Computed values

gas-phase reaction AlH(N(CH3)2)2 → AlH(N(CH3)2)(CH3N) + CH3 by a collision-limit estimate on CCSD(T)//PBE0-D3(BJ) with Lindemann falloff (remark: not checked against measurements) → log10 of an upper bound on the rate constant in s⁻¹ (300 °C, in 100 Pa of N2) -13.2
gas-phase reaction Zn(C2H5)(acac) → Zn(acac) + C2H5, acac: acetylacetonate by a collision-limit estimate on r2SCAN-D4//PBE0-D3(BJ) with Lindemann falloff (remark: not checked against measurements) → log10 of an upper bound on the rate constant in s⁻¹ (300 °C, in 100 Pa of N2) -4.3
the gas-phase reaction Al(CH3CH(CH3)O)I2 → AlI2 + CH3CH(CH3)O by a collision-limit estimate on r2SCAN-D4//PBE0-D3(BJ) with Lindemann falloff (remark: not checked against measurements) → log10 of an upper bound on the rate constant in s⁻¹ (300 °C, in 100 Pa of N2) -19.9
the gas-phase reaction SiH2Br2 → SiH2Br + Br by a collision-limit estimate on PBE0-D3(BJ) with Lindemann falloff (remark: not checked against measurements) → log10 of an upper bound on the rate constant in s⁻¹ (300 °C, in 100 Pa of N2) -19.4
gas-phase reaction Ru(Me-amd)2(CO)2 → RuH(Me-amd)(CO)2 + CH3NC(CH3)NCH2, Me-amd: N,N'-dimethylacetamidinate by transition-state theory on CCSD(T)//PBE0-D3(BJ) with Lindemann falloff (remark: the same calculation in ωB97M-V missed its lab check on main-group rates; the saddle lies below the separated products; a bond opens before this saddle, over an unknown barrier) → log10 of an upper bound on the rate constant in s⁻¹ (300 °C, in 100 Pa of N2) 1.3
gas-phase reaction Zr(N(CH3)2)3Cp → Zr(N(CH3)2)2(CH3N)Cp + CH3 by a collision-limit estimate on PBE0-D3(BJ) with Lindemann falloff (remark: not checked against measurements) → log10 of an upper bound on the rate constant in s⁻¹ (300 °C, in 100 Pa of N2) -10.2
gas-phase reaction Al(N(CH3)2)2(CH3O) → Al(N(CH3)2)(CH3O) + N(CH3)2 by a collision-limit estimate on PBE0-D3(BJ) with Lindemann falloff (remark: not checked against measurements) → log10 of an upper bound on the rate constant in s⁻¹ (300 °C, in 100 Pa of N2) -12.7
gas-phase reaction Al(CH2CHCH2)(CH3)2 → Al(CH2CHCH2)(CH3) + CH3 by a collision-limit estimate on CCSD(T)//PBE0-D3(BJ) with Lindemann falloff (remark: not checked against measurements) → log10 of an upper bound on the rate constant in s⁻¹ (300 °C, in 100 Pa of N2) -12.4
gas-phase reaction Rh(acac)(cod) → Rh(cod) + acac, acac: acetylacetonate, cod: 1,5-cyclooctadiene by a collision-limit estimate on ωB97M(2)//PBE0-D3(BJ) with Lindemann falloff (remark: not checked against measurements) → log10 of an upper bound on the rate constant in s⁻¹ (300 °C, in 100 Pa of N2) -19.0
the gas-phase reaction Sc(MeCp)3 → Sc(cyclo[C(CH2)CHCHCHCH])(MeCp) + cyclo[C(CH3)CHCH2CHCH] by transition-state theory on r2SCAN-D4//PBE0-D3(BJ) with Lindemann falloff (remark: the same calculation in ωB97M-V missed its lab check on main-group rates; the saddle lies below the separated products; a bond opens before this saddle, over an unknown barrier) → log10 of an upper bound on the rate constant in s⁻¹ (300 °C, in 100 Pa of N2) -1.7
gas-phase reaction Al(CH2CHCH2)(C2H5)2 → AlH(CH2CHCH2)(C2H5) + C2H4 by transition-state theory on r2SCAN-D4//PBE0-D3(BJ) with Lindemann falloff (remark: the same calculation in ωB97M-V missed its lab check on main-group rates; a bond opens before this saddle, over an unknown barrier) → log10 of an upper bound on the rate constant in s⁻¹ (300 °C, in 100 Pa of N2) 1.1
the gas-phase reaction Co(Me-amd)2 → Co(Me-amd)(CH3) + CH3NCNCH3, Me-amd: N,N'-dimethylacetamidinate by transition-state theory on PBE0-D3(BJ) with Lindemann falloff (remark: the same calculation in ωB97M-V missed its lab check on main-group rates; the saddle lies below the separated products; a ground state's spin is unsure; a bond opens before this saddle, over an unknown barrier) → log10 of an upper bound on the rate constant in s⁻¹ (300 °C, in 100 Pa of N2) -7.4
gas-phase reaction CoCp2 → Co + [CH]1[CH][CH][CH]([CH]2[CH][CH][CH][CH]2)[CH]1 by transition-state theory on CCSD(T)//PBE0-D3(BJ) with Lindemann falloff (remark: the same calculation in ωB97M-V missed its lab check on main-group rates; the saddle lies below the separated products; a large T1 diagnostic; a ground state's spin is unsure; a bond opens before this saddle, over an unknown barrier; the products need a change of spin) → log10 of an upper bound on the rate constant in s⁻¹ (300 °C, in 100 Pa of N2) -24.6
gas-phase reaction Ru(tmm)(CO)3 → Ru(CO)3 + tmm, tmm: trimethylenemethane by a collision-limit estimate on CCSD(T)//PBE0-D3(BJ) with Lindemann falloff (remark: not checked against measurements; a species has a lower, rearranged form; the products need a change of spin) → log10 of an upper bound on the rate constant in s⁻¹ (300 °C, in 100 Pa of N2) -20.7
gas-phase reaction CH3N(CH3)CCH → CH3NCCH + CH3 by a collision-limit estimate on CCSD(T)//PBE0-D3(BJ) with Lindemann falloff (remark: not checked against measurements) → log10 of an upper bound on the rate constant in s⁻¹ (300 °C, in 100 Pa of N2) -6.5
the gas-phase reaction Al(CH3)ClF → Al(CH3)Cl + F by a collision-limit estimate on CCSD(T)//PBE0-D3(BJ) with Lindemann falloff (remark: not checked against measurements) → log10 of an upper bound on the rate constant in s⁻¹ (300 °C, in 100 Pa of N2) -43.1
gas-phase reaction RuOF2 → RuF2 + O by a collision-limit estimate on r2SCAN-D4//PBE0-D3(BJ) with Lindemann falloff (remark: not checked against measurements; a ground state's spin is unsure; spin-orbit coupling is treated only roughly; the products need a change of spin) → log10 of an upper bound on the rate constant in s⁻¹ (300 °C, in 100 Pa of N2) -26.5
gas-phase reaction SiH3Cl → SiH2Cl + H by a collision-limit estimate on r2SCAN-D4//PBE0-D3(BJ) with Lindemann falloff (remark: not checked against measurements) → log10 of an upper bound on the rate constant in s⁻¹ (300 °C, in 100 Pa of N2) -19.2
the gas-phase reaction CH3CHCHCCH → CH3CHCCCH + H by a collision-limit estimate on PBE0-D3(BJ) with Lindemann falloff (remark: not checked against measurements) → log10 of an upper bound on the rate constant in s⁻¹ (300 °C, in 100 Pa of N2) -19.1
gas-phase reaction Al(CH3CH(CH2)CH3)I2 → Al(CH3CHCH2)I2 + CH3 by a collision-limit estimate on r2SCAN-D4//PBE0-D3(BJ) with Lindemann falloff (remark: not checked against measurements) → log10 of an upper bound on the rate constant in s⁻¹ (300 °C, in 100 Pa of N2) -7.2
the gas-phase reaction O2 → 2 O by a collision-limit estimate on ωB97M(2)//PBE0-D3(BJ) with Lindemann falloff (remark: not checked against measurements) → log10 of an upper bound on the rate constant in s⁻¹ (300 °C, in 100 Pa of N2) -38.4
gas-phase reaction AlH(CH3)F → AlH(CH3) + F by a collision-limit estimate on PBE0-D3(BJ) with Lindemann falloff (remark: not checked against measurements) → log10 of an upper bound on the rate constant in s⁻¹ (300 °C, in 100 Pa of N2) -41.4
gas-phase reaction cyclo[C(CCH)CHCHCHCHCH] → cyclo[C(CCH)CHCCHCHCH] + H by a collision-limit estimate on r2SCAN-D4//PBE0-D3(BJ) with Lindemann falloff (remark: not checked against measurements) → log10 of an upper bound on the rate constant in s⁻¹ (300 °C, in 100 Pa of N2) -23.6
the gas-phase reaction WO2I → WO2 + I by a collision-limit estimate on ωB97M-V//PBE0-D3(BJ) with Lindemann falloff (remark: not checked against measurements; spin-contaminated) → log10 of an upper bound on the rate constant in s⁻¹ (300 °C, in 100 Pa of N2) -16.2